First-principles data

* ordered SnSe0.375S0.625 in #8: MACE-MPA-0 (machine-learned potential) (remark: doubtful: it includes the strain energy of another functional's geometry) enthalpy of mixing ΔH_mix from the Pnma end members SnS and SnSe 3.362 meV/atom